Task: estimate the BLYP result for vanadium substituting for Ta (site 1 of 2) in Hf₃Ta₂NbC₆ (space group P3m1) (1-in-6 replacement).
Answer: density of states within about 0.4 eV of the Fermi level 0.274 states/eV per atom

Task: estimate the rVV10 result for a freestanding sheet of VSnPtSe₆ (space group Cm) (2L).
Answer: magnetic moment 0.11 μB per atom

Task: estimate the DFT (LDA) result for Sc substituting for Ti (Sc_Ti) in TiSn₃SSe₇ (space group P3m1) (1-in-4 replacement) (remark: doubtful: it includes the strain energy of another functional's geometry).
Answer: substitution energy -1.12 eV

Q: What does DFT (LDA) give for Ca₂PdPt₅Al₄ (space group Cmmm)?
A: The formation energy is -1.04 eV per atom.

Q: What does HLE16 give for the (110) surface plane of CsBH₄ (space group F-43m) (12.8 Å thick film)?
A: The ionization energy is 7.40 eV.

Task: estimate the DFT-HSE06 result for a neutral native Si interstitial (Siᵢ) in Ca₂Pt₃NiSi₄ (space group P-4m2) (cell size N_atoms = 30).
Answer: density of states within about 0.4 eV of the Fermi level 0.310 states/eV per atom

Q: What does PET-MAD-S 1.6 (machine-learned potential) give for Cd substituting for Sb (Cd_Sb) in a sheet of Cu₂Sb₂S₅ (1-in-8 replacement) (remark: doubtful: the cells may differ in a second way, such as a distortion that only some of them made, so their differences needn't come from the stated change)?
A: The substitution energy is 0.14 eV.

Task: estimate the DFT-HSE06 result for Ge substituting for Sb (site 2 of 4) in GaAl2PSb2 (space group P1) (1 in 8) (remark: doubtful: it includes the strain energy of another functional's geometry).
Answer: substitution energy 1.04 eV

Q: What does r2SCAN+rVV10 give for the (110) surface of Zr5C2N3 (space group I4/mmm) (4.6 Å film)?
A: The work function is 2.65 eV.

Task: estimate the DFT-r2SCAN result for As substituting for Ni (As_Ni) in trirutile-type NiTa₂O₆ (1-in-4 replacement).
Answer: net spin moment of the cell 5 μB and largest spin moment on one atom 1.558 μB

Task: estimate the DFT-HSE06 result for Ag substituting for Ni in CoNi2CuAl4 (space group R-3m) (1 in 8).
Answer: substitution energy 2.06 eV

Q: What does DFT-PBEsol give for a neutral Sn vacancy (V_Sn) in Rb₂Sn₂O₃ (space group R-3m) (28-site supercell, all Δμ = 0 relative to the elemental phases) (remark: doubtful)?
A: The formation energy is 4.25 eV.